We ran TASK on oxygen vacancy (V_O) in the vicinity of the Al2SiO5/GaN(0001) interface (3.0 Å into amorphous Al2SiO5 from interface 1 (Ga face, (0001), of GaN against Al2SiO5), site bonded to 1 Al + 1 Si) (remark: one site in one model; shallow levels aren't counted; includes a wider rearrangement of the stack; a lower structure may be missing) and found that its stable charge state at the VBM of GaN is 2 e and its thermodynamically stable charge state at E_F = E_CBM in GaN is 0.00 e.
When an N vacancy decorated with 2 H atoms in the interfacial region of SiO2 on the polar faces of GaN (1.3 Å inside GaN from interface 1, SiO2/GaN on the (0001) Ga face) is calculated with DFT (r2SCAN) (remark: one site in one model; shallow levels aren't counted; the passivant doesn't stay bonded at the defect; the defect moves or rebonds away from this site; includes a wider rearrangement of the stack; its depth differs with its charge), the stable charge state at the VBM of GaN is 5 e and the thermodynamically stable charge state at E_F = E_CBM in GaN is 1 e.
When C on Ga's site with added H near the interface of Si3N4 on the polar faces of GaN (0.5 Å into the GaN from interface 1, the Ga face, (0001), of GaN against Si3N4) is calculated with hybrid DFT (HSE06) (remark: one site in one model; shallow levels aren't counted; includes a wider rearrangement of the stack), the stable charge state at the VBM of GaN is 2 e and the thermodynamically stable charge state at E_F = E_CBM in GaN is 0.00 e.
When oxygen vacancy (V_O) in the vicinity of the HfO2/GaN(0001) interface (amorphous HfO2 on GaN(0001) (Ga face), interface no. 1, 0.8 Å from the interface into the HfO2) is calculated with hybrid DFT (HSE06) (remark: one site in one model; shallow levels aren't counted; includes a wider rearrangement of the stack; a lower structure may be missing), the stable charge state at the VBM of GaN is 2 e and the thermodynamically stable charge state at E_F = E_CBM in GaN is 0.00 e.